- amorphous In-Ga-Zn oxide (In:Ga:Zn = 2:1:1), Zn atom (bonded to 4 O and 1 H; to 4 O without the defect; 2.07 Å from the defect) at an O vacancy holding one H (charge -1; as H on metal; the missing O was bonded to 1 Ga and 2 Zn; nearest metals Zn at 1.6 Å, Ga at 1.6 Å, Zn at 2.6 Å, Zn at 2.7 Å and Zn at 3.4 Å): HSE06 on r2SCAN geometries (remark: such values missed their lab check; a learned potential made the glass; it may ionize in a larger cell; metals trap two of the electrons, and in HSE06 such forms are almost never as stable as charge +1; the sign means little, as η is near 1) ⁶⁷Zn quadrupole coupling C_Q (eQV_zz/h) 16.9 MHz
- a shorted capacitor of wurtzite Al0.67Sc0.33N (0001) between Pt(111) electrodes, 8 cation planes thick, ordered alloy with zigzag chains of the rarer cation, fcc Pt strained to fit the film, abrupt single-domain model, polarized from bottom to top, with one added H atom in the layer of cation plane 6 from the bottom, one per 55 Å², neutral cell: RPBE on r2SCAN+rVV10 geometries (remark: not checked against measurements) raw formation energy of an added H atom with respect to H₂ at 0 K 0.59 eV
- Ge–Si bond scission in aqueous Ge(OH)₃-SiH₃, a molecular model of SiGe, by H2O with the aid of H₃PO₄, 3 added explicit waters, c(etchant) = 1 mol/L, associative path instead of the lowest path located: r2SCAN-D4/SMD//B3LYP-D4 (remark: this method missed its lab check; ωB97M-V's barriers for Ge and SiGe are far above those from measured etch rates) Δ‡G at 25 °C (greatest increase from the reactants or any preceding local minimum) 167.6 kJ/mol
- the reaction Si2Cl6* → SiCl2SiCl3* + Cl* on Si-terminated PtSi(011) (axes b < a < c) precovered with 3.8 PF3 per nm², 1.58 nm² cell: rev-vdW-DF2 (remark: the layer has a lower arrangement that the search missed; the surface itself rearranges; DFT didn't follow the whole path) r(Si···Cl) of the scissile bond in the transition structure 2.68 Å, abs(ν_imag) at the TS, rigid slab 41 cm^-1, Bader charge on the adsorbate in the transition state (net) -0.49 e, ZPE correction to the forward barrier -0.01 eV
- silicon nitride wet-etch step in which water, aided by NH₃, cleaves the Si-N bond of the model cluster Si(NH₂)F₂-NHSiH₃ in aqueous solution, associative attack at 1 molar etchant, with 3 more water molecules included explicitly: ωB97M-V/SMD//B3LYP-D4 (remark: this method missed its lab check) free energy of the pre-reaction complex with respect to the isolated reactants at 25 °C 29.6 kJ/mol, free energy of TS1 (Si–O formation with H transfer) relative to the isolated reactants at 25 °C 41.3 kJ/mol, free-energy difference at 25 °C (first intermediate, an adduct, minus separated reactants) -7.2 kJ/mol, relative free energy of the second transition structure (H transfer) at 25 °C, with the sum of the isolated reactants set to zero -3.2 kJ/mol, ΔG(IM2) relative to isolated reactants (adduct, T = 25 °C) -27.2 kJ/mol, Gibbs energy ΔG of transition state 3 (silicon–oxygen bond formation) at 25 °C with respect to the reactants at infinite separation 10.5 kJ/mol
- Sc substituting for one Mo atom at a depth of 1.2 Å in Si-terminated hexagonal MoSi₂(101̄1): rev-vdW-DF2 (remark: this method missed its lab check on pure metals) formation energy of substitutional Sc on the Mo site (referenced to the elemental solids) -0.43 eV, segregation energy E_seg with respect to the same type of site at a depth of 4.6 Å (negative if this site is favoured) -0.80 eV
- bare (0001)-oriented cobalt surface, ordered monolayer of the alkyne C12H5F17 (R-C≡CH → RCC* + ½ H2, R = 1H,1H,2H,2H-perfluorodecyl), 1-molecule cell, 2.72 molecules/nm²: rev-vdW-DF2 (remark: this kind of calculation missed its lab check; such tilts were far too large) off-normal tilt of the molecular chains 46 °
- bare TiO₂ anatase (101) surface, C atom (bonded to O and 2 C, and to O of the surface) of intact adsorbed hexafluoroacetylacetone (enol), at a coverage of 0.86/nm²: r2SCAN on r2SCAN+rVV10 geometries (remark: at best metastable, as a reacted form is lower) Bader atomic charge q(C) in the electronic ground state 1.14 e, C Bader charge (core-hole state, incl. hole charge) -0.01 e, Bader electron gain ΔN of the adsorbate in response to core ionization (overestimates the transferred charge) 0.62